| crystal | space group | theory | result |
|---|---|---|---|
| Cs₂Zn₃O₄ | Ibam | DFT-HSE06 | calculated minimum direct band gap 3.67 eV; crystallographic density Dx 5.59 g/cc |
| Pt2ZrIn | Fm-3m | DFT-PBE | K0 160 GPa |
| RbInH | R-3m | DFT-HSE06 | calculated E_gap 0.00 eV |
| InNb(PO₄)₂ | C2/m | DFT-HSE06 | calculated E_gap 2.73 eV |
| PdPtI₄ | P1̄ | DFT-HSE06 | calculated minimum direct band gap 1.52 eV |
| Gadox (gadolinium oxysulfide) | - | DFT-r2SCAN | net magnetization 0.00 μB/atom |
| TlAlSi2S6 | I4/mcm | DFT-HSE06 | calculated E_gap 3.30 eV |
| BaReO₃N | P4₁ | DFT-HSE06 | calculated minimum direct band gap 4.48 eV; calculated band gap with SOC 4.37 eV; crystallographic density Dx 5.49 g/cc |
| RbLi3TiO4 | P-1 | evGW0 from r2SCAN | lowest direct quasiparticle bandgap at the evGW₀ level 7.38 eV |
| KAu₂Zn₃ | P6/mmm | DFT-r2SCAN | K0 61 GPa |
| RbBeB3O6 | P1 | r2SCAN+rVV10 | K0 36 GPa |
| PdPoF₄ | C2 | r2SCAN+rVV10 | crystallographic density Dx 7.72 g/cc; energy of cohesion 3.42 eV atom⁻¹ |
| ZnFe₂F₈ | C2/m | r2SCAN+U | highest magnetic moment on any atom 4.03 μB; saturation magnetisation μ_0M_s 0.00 T; E(lowest non-FM order) − E(FM) -11 meV per magnetic atom |
| VMnNi₆ | P4/mmm | r2SCAN+rVV10 | net magnetization 0.65 μB/atom |
| niobium oxytrifluoride | Cmcm | DFT-r2SCAN | calculated minimum direct band gap 3.07 eV |
| BaB₂C₂ | I4/mcm | DFT-r2SCAN | ΔHf -0.30 eV atom⁻¹ |
| ordered Na₃.₅Li₀.₅GeO₄ | P1 | DFT-r2SCAN | ΔHf -1.89 eV atom⁻¹ |
| Ba₃Si₂B₆O₁₆ | P1̄ | DFT-r2SCAN | ε_elec from r2SCAN 2.89 |
| Fe5(OH)3F7 | P1 | r2SCAN+U | ΔHf -2.01 eV atom⁻¹ |
| AlRhO₄H₂ | Pmc2₁ | a learned potential, on a structure that the potential relaxed and DFT didn't | MLIP-relaxed volume (no DFT relaxation) 8.64 Å³/atom; MLIP formation energy (MLIP-relaxed structure, no DFT relaxation) -1.761 eV atom⁻¹; energy relative to competing phases from a machine-learning potential, on a geometry optimized with the potential but not with DFT 74 meV atom⁻¹ |
| Zn2InCr3O8 | C2 | DFT-HSE06 | calculated minimum direct band gap 4.25 eV |
| LaOsO₄ | P2/c | DFT-r2SCAN | crystallographic density Dx 7.97 g/cc; decomposition energy (negative if stable) 67 meV atom⁻¹; energy of cohesion 6.13 eV atom⁻¹ |
| LiAl₂SbN₄ | Pc | r2SCAN+rVV10 | net magnetization 0.00 μB/atom |
| BaBeSi₂Te₆ | P1 | DFT-r2SCAN | ε_elec from r2SCAN 8.29 |
| WCrRe₂B₂ | Fmm2 | DFT-r2SCAN | crystallographic density Dx 15.50 g/cc; energy of cohesion 6.75 eV atom⁻¹; total DOS at the Fermi energy 0.539 per eV per atom |
| LiAlSi | F-43m | r2SCAN+rVV10 | crystallographic density Dx 2.00 g/cc; decomposition energy (negative if stable) -96 meV atom⁻¹; energy of cohesion 3.64 eV atom⁻¹ |
| Cs₂EuAlO₄ | I4̄ | the free ion's multiplets | 300 K effective moment of the f-block ion in the free-ion limit 3.1 μB |
| Sc₃Co₂NiC₃ | Ama2 | DFT-r2SCAN | crystallographic density Dx 4.93 g/cc; decomposition energy (negative if stable) 53 meV atom⁻¹; energy of cohesion 5.86 eV atom⁻¹; total DOS at the Fermi energy 0.33 per eV per atom |
| CsPb | P42/nnm | DFT-r2SCAN | net magnetization 0.00 μB/atom |
| SrMgAg2 | Fm-3m | DFT-PBE | crystallographic density Dx 5.46 g/cc; decomposition energy (negative if stable) 94 meV atom⁻¹; energy of cohesion 2.24 eV atom⁻¹; total DOS at the Fermi energy 0.47 per eV per atom |
| Na₂Be₄SiP₂ | I4/mmm | LAK | mean atomic volume 14.5 Å³/atom |
| Fe(OH)Cl | P63mc | r2SCAN+rVV10 | calculated E_gap 1.07 eV |